DFT results

formula & space group & system & observed & functional & remark & result \\
\hline
tetragonal sodium yttrium tetrafluoride & #141 & - & - & r²SCAN & - & magnetic moment per atom 0.00 μB/atom \\
monoclinic BaMnFeF7 & #14 & - & - & r²SCAN+U & without scattering by spins & κph,a (300 K, r2SCAN+U BTE) 1.05 W/(m K); lattice thermal conductivity along the b axis at 300 K (BTE, r2SCAN+U) 1.02 W/(m K); κph ∥ c (300 K, BTE, r2SCAN with Hubbard U) 1.17 W/(m K); lattice thermal conductivity along the most conductive direction at 300 K (BTE, r2SCAN+U) 1.23 W/(m K); r2SCAN+U BTE mean phonon thermal conductivity at 300 K neglecting phonon-isotope scattering 1.09 W/(m K) \\
triclinic Rb4Ge2Sb2OS7I2 & #1 & - & - & r²SCAN+rVV10 & - & mean atomic volume 30.5 A^3/atom \\
tetragonal zinc tantalate & #136 & - & - & r²SCANh, of the electrons alone, at long wavelengths & - & refractive index anisotropy (Δn) 0.080; refractive index n 2.189 \\
wurtzite aluminium antimonide & - & - & AlSb (F-43m): Grüneisen parameter = 0.6 (high-temperature value, thermal expansion); AlSb (zincblende, F-43m): linear thermal expansion coefficient = 4.88 10⁻⁶/K & r²SCAN+rVV10, quasi-harmonic to first order & - & mean linear thermal expansivity at 300 K calculated with r2SCAN including London dispersion 4.3 ppm/K; linear thermal expansivity α averaged from 300 K to 1000 K using the r2SCAN meta-GGA 4.9 ppm/K; average Grüneisen parameter at 300 K (r2SCAN) 0.56; (∂P/∂T)_V at 300 K (r2SCAN) 0.72 MPa/K \\
triclinic MgRu2O8(101) surface & #1 & - & - & r²SCAN+rVV10 & perhaps lowered by a distortion & surface energy γ 0.18 J/m^2 \\
tetragonal LaO2 & #139 & - & - & r²SCAN & - & density 5.96 g/cm3; E_compound − E_competing phases 254 meV atom⁻¹; cohesive energy 6.09 eV atom⁻¹; DOS(EF) 0.21 per eV per atom \\
tetragonal TiNbSi2Te2 & #99 & - & - & r²SCAN+rVV10 & - & magnetic moment per atom 0.00 μB/atom \\
orthorhombic K3Cu2MgF9 & #63 & - & - & r²SCAN & - & density 3.76 g/cm3; E_compound − E_competing phases 17 meV atom⁻¹; cohesive energy 4.10 eV atom⁻¹ \\
monoclinic NaAg3Ti2Se6 & #8 & - & - & r²SCAN+rVV10 & - & mean atomic volume 22.5 A^3/atom \\
trigonal Ga3AlSe4 & #156 & - & - & Meep, on r²SCAN with the gap of HSE06 & - & wire-grid extinction ratio (ER) at λ = 248 nm 47.3 dB; wire-grid transmittance T at λ = 248 nm 31 % \\
tetragonal MnAg4 & #87 & - & - & r²SCAN & - & density 9.54 g/cm3; E_compound − E_competing phases 27 meV atom⁻¹; cohesive energy 2.92 eV atom⁻¹; DOS(EF) 0.31 per eV per atom \\
hexagonal MgAl3B8 & #191 & - & - & Meep, on r²SCAN & - & dense L/S contrast of the mask 96.6 %; mask ΔBF between two pitches 5.3 nm \\
monoclinic NaY2Mg2AsS4 & #12 & - & - & r²SCAN & - & shear modulus of elasticity 39 GPa; Young's modulus 98 GPa \\
trigonal Ba4Y3AgAl4O15 & #156 & - & - & r²SCAN & - & mean atomic volume 13.9 A^3/atom \\
ZnCoS2 & P-4m2 & temperature: 300 & - & r²SCAN & - & four-phonon contribution to the total scattering rate of heat-carrying phonons at 300 K (BTE, r2SCAN) 19.9 %; phonon mean free path at which the normalized cumulative κL reaches 0.5 (BTE with r2SCAN, T = 300 K) 440.4 nm \\